We ran LAK on r²SCAN geometries on a Ga atom (bonded to 4 O; 3.69 Å from the defect) at an O vacancy (charge 0; the missing O was bonded to 2 Ga and 1 Zn; nearest metals Ga at 1.5 Å, Ga at 1.8 Å, Ga at 3.2 Å, Zn at 3.3 Å and Zn at 3.4 Å) in amorphous In-Ga-Zn-O (In:Ga:Zn = 1:1:2) (remark: such values missed their lab check; a learned potential made the glass; includes a lasting rearrangement of the glass) and found that its gallium-71 quadrupolar coupling C_Q is 12.2 MHz.
We ran RPBE//rev-vdW-DF2 on the reaction Zr(CH3NCH2)(N(CH3)2)* → Zr(N(CH3)2)* + CH3NCH2* on Si-terminated ZrSi2(021) (axes c < a < b) (remark: the saddle has no imaginary mode on a rigid slab) and found that its activation energy from the adsorbed reactant is 1.01 eV.
We ran B2GP-PLYP-D3(BJ)//ωB97X-D3(BJ) on the ionizing collision of an electron with a free B2Cl4 molecule producing BCl2BCl + Cl⁺ + 2e (parent molecule: diboron tetrachloride) (remark: not checked against measurements) and found that its thermodynamic threshold (T = 0 K) is 17.58 eV.
We ran r²SCAN molecular dynamics on one impact of a neutral 6.8 eV Xe atom on Pt(111) without adsorbates (incident at 30° from the normal, on a line that passes 1.18 Å from Pt at the top and 1.58 Å from Pt at the top, slab at 0 K, depths below the host's highest atom, negative above it) (remark: one trajectory, not a mean) and found that its kinetic energy of the impinging particle at a simulation time of 123.2 fs is 2.22 eV, its kinetic energy of the impinging particle at a simulation time of 159.2 fs is 2.51 eV, its kinetic energy of the impinging particle at a simulation time of 195.2 fs is 2.74 eV, its kinetic energy of the impinging particle at a simulation time of 225.2 fs is 2.75 eV, its kinetic energy of the impinging particle at a simulation time of 291.2 fs is 2.68 eV and its kinetic energy of the impinging particle at a simulation time of 327.2 fs is 2.64 eV.
We ran ωB97M-V//ωB97X-D3(BJ) on the gas-phase protolysis Ir(EtCp)(cod) + HCOOH → Ir(HCOO)(cod) + EtCpH (EtCpH: 1-ethylcyclopentadiene, cod: 1,5-cyclooctadiene) (remark: this method missed its lab check on transition metals' reaction enthalpies) and found that its ΔH of reaction at 298 K is 96.5 kJ mol⁻¹, its ΔGr at 1 bar and 100 °C is 88.7 kJ mol⁻¹, its ΔGr at 1 bar and 200 °C is 86.3 kJ mol⁻¹, its ΔGr at 1 bar and 300 °C is 83.9 kJ mol⁻¹ and its ΔGr at 1 bar and 400 °C is 81.5 kJ mol⁻¹.
We ran CCSD(T)//ωB97X-D3(BJ) on gaseous HfF3(NH2) (name: amidotrifluorohafnium) (remark: not checked against measurements) and found that its ionization energy without geometry relaxation is 10.65 eV, its IP_ad is 9.97 eV, its adiabatic EA is 0.14 eV and its vertical detachment energy (VDE) of the anion is 1.67 eV.
When an In atom (bonded to 4 O; 3.59 Å from the defect) at an O vacancy holding one H (charge +1; as H on metal; the missing O was bonded to 2 In and 1 Ga; nearest metals Ga at 1.7 Å, In at 2.1 Å, Zn at 3.3 Å, In at 3.4 Å and In at 3.6 Å) in amorphous InGaZnO4 of low density (4.75 g/cm³) is calculated with LAK on r²SCAN geometries (remark: such values missed their lab check, which had only other elements; a learned potential made the glass; includes a lasting rearrangement of the glass), the indium-115 quadrupolar coupling C_Q is -194 MHz.
We ran CCSD(T)//ωB97X-D3(BJ) on the gas-phase dissociation MoO2Cl(OMe) → MoOCl(OMe) + O (remark: not checked against measurements; some of this molecule's thresholds have a large triples correction) and found that its energy required to break the bond at T = 0 K is 6.43 eV.
When the recoil ejection of Cl from the surface of (100) face of Si0.5Ge0.5 with a dimer reconstruction of 2×1 periodicity and one chemisorbed chlorine per dimer atom (kick 25° from the outward normal at a random open azimuth to the Cl atom, which has 1 Cl-Ge bond to the surface and is outermost, 1.22 nm² cell at 0 K) is calculated with r²SCAN molecular dynamics (remark: not checked against measurements), the threshold energy for recoil ejection is 4.46 eV and the ratio of the threshold recoil energy Tth to the fixed-atom removal energy E_rem is 1.26.
We ran PBEsol on HSE06 geometries on the model's 16 Zn atoms bonded to four O in the amorphous InGaZnO4 in a stack of Al2O3 on InGaZnO4 (both amorphous) (remark: atoms' shifts narrowly missed their lab check; one small model of the interface) and found that its ⟨ΔEB⟩ of Zn 2p (initial state, zero at the mean line inside the amorphous InGaZnO4) is 0.05 eV, its minimum initial-state Zn 2p core-level shift relative to the mean line inside the amorphous InGaZnO4 is -0.41 eV and its highest Zn 2p core-level BE shift excluding final-state effects, referenced to the mean line inside the amorphous InGaZnO4 is 0.49 eV.
We ran optB88-vdW//rev-vdW-DF2 on the reaction SiH3SiH2* → SiH3* + SiH2* on W(110) (remark: not checked against measurements; an adsorbate has partly split) and found that its ΔE_rxn (species adsorbed separately) is -0.15 eV.
We ran HSE on an O vacancy with added H near the interface of nitrided SiO2 on the polar faces of 4H-SiC (0.9 Å into the amorphous SiO2 from interface 1, the Si face, (0001), of 4H-SiC against nitrided SiO2) (remark: one site in one model) and found that its integrated spin density in charge state +1 is 0.00 μB, its H–Si bond length, the shortest bond of the H atom, in charge state +1 is 1.666 angstrom and its q_IAO(H), charge state +1 is -0.18 e.
We ran HISS on the rhodium interstitial in α-Al2O3 (net spin 1 μB at charge +2 and 2 μB at charge +1) (remark: the carrier changes its orbital on the way; from an extrapolated curve; such barriers missed their lab check, and real ones can be far lower) and found that its classical hole-capture energy barrier from the crossing of the configuration-coordinate curves, initial charge +1 is 1.23 eV.
We ran PBE0-D3(BJ) on the gas-phase reaction Ti(NEtMe)(OMe)3 → TiH(OMe)3 + MeN=CHMe (remark: not checked against measurements) and found that its enthalpy change of the reaction at 298 K is 174.8 kJ mol⁻¹ and its reaction entropy at a temperature of 298 K and a pressure of 1 bar is 167 J/(mol K).
When the Mg–La pair (neutral atoms, isolated) (lowest electronic state found, head-on collision, by centre-of-mass energy) is calculated with scalar-relativistic MP2 (remark: not checked against measurements; less sure, as one determinant describes the pair poorly), the r_min at 1 eV is 2.497 angstrom.
We ran r²SCAN-D4/SMD//B3LYP-D4 on the formation of HF and Ge(OH)3(OOH) from H2O2 and GeF(OH)3 in aqueous solution (undissociated molecules at 1 mol/L in pure water, no explicit solvent) (remark: checked against only a few measurements; the continuum hydrates HF too weakly) and found that its reaction free energy at 25 °C is 42.0 kJ mol⁻¹.
When adsorbed CH2OH on Ir(111) with preadsorbed F at 3.9 atoms/nm² (1.03 nm² cell) is calculated with r²SCAN+rVV10//rev-vdW-DF2 (remark: the same calculation in rev-vdW-DF2 missed its lab check on clean surfaces), the formation energy relative to CH4(g), H2O(g) and H2(g) is -0.04 eV and the weakening of adsorption relative to the clean surface (positive if weaker) is -0.72 eV.
We ran rev-vdW-DF2 with HSE06 band edges on indium on the molybdenum site in rhombohedral MoS2 (with the pure elements as reservoirs) (remark: not checked against measurements) and found that its formation energy with the Fermi level at midgap is 5.09 eV and its favored charge state for the Fermi level at the gap center is -1 e.
We ran transition-state theory on r²SCAN+rVV10 on the reaction Si-O + HCl → Si-Cl + H-O of one molecule with one Si-O bond in porous organosilicate glass (SiCOH) with two methyl groups to three Si (modelled as Si27C18O45H54) (at one 1.62 Å bond picked as typical, with the attacked Si bonded to 3 O and 1 C, and the leaving O to 2 Si at an angle of 141° to the bond) (remark: not checked against measurements; the glass is a bond-switching model; may be several orders of magnitude too high; rough, as the saddle's unstable mode wasn't resolved; no tunnelling or back reaction) and found that its log10(k/s⁻¹) at 25 °C, with the molecule already next to the bond is -14.8 and its base-10 logarithm of the per-bond reaction rate in s⁻¹ under equilibrium with the gas phase (p = 1 bar, T = 25 °C) is -16.3.
We ran r²SCAN on the Σ9 (221)[1-10] symmetric tilt grain boundary in CsCl-type NiAl (pulled along its normal at 0 K with the lateral lattice held, 56-site bicrystal 4.0 Å across at its narrowest with boundaries 14 Å apart, 450 eV cutoff, strain counted from the clean bicrystal's length, tension positive) (remark: a lower structure of the boundary may exist) and found that its σn at ε = 0% is 0.0 GPa, its σn at ε = 3% is 6.9 GPa, its σn at ε = 6% is 12.3 GPa, its σn at ε = 9% is 16.6 GPa, its σn at ε = 12% is 19.6 GPa and its σn at ε = 15% is 21.3 GPa.
When a pair made of aluminum on the silicon site and the fluorine interstitial in alpha-quartz SiO2 (charge +1, spin 1/2, about C1 symmetry, nucleus: O with 1 Si at 1.66 Å and 1 Al at 1.74 Å, with the most spin) is calculated with r²SCAN on HSE06 geometries (remark: a lower, rearranged state exists; HSE06, which gave the structure, may spread the hole too far), the N↑ − N↓ in the atom's Voronoi cell is 0.394 electrons.
When gaseous PMe3 (name: trimethylphosphine) is calculated with ωB97X-D3(BJ), the Hirshfeld charge of the phosphorus atom is 0.09 e and the Hirshfeld partial charge on each Me ligand is -0.03 e.
When a parallel bilayer of MoSe2 midway between AbA BcB and AbA CaC stacking (under a vertical pressure of 0.5 GPa, sites lettered from the bottom, anions in capitals) is calculated with HSE06-D3(BJ) on r²SCAN+rVV10 geometries (remark: not checked against measurements; sensitive to the layer spacing, which this method didn't relax), the ΔE (ΔH under pressure) vs. AbA BcB stacking is 31.59 meV per unit cell.
When the band of the Ge-Si stretch of SiH3 bonded to Ge (mixed with the motion of the slab's own bonds; one mode per cell) at the reacting site after the step SiH4(g) → SiH3* + H* (at neighbouring atoms of two dimers in one row (bare Ge and bare Ge)) on bare Si(001) slab with the (2×1) reconstruction (2.4 nm² cell) is calculated with r²SCAN+rVV10 (remark: the product may have lower forms), the average bond length for the stretching mode is 2.372 angstrom and the Cartesian IFC between the bonded atoms in the bond direction is 8.5 eV/Å².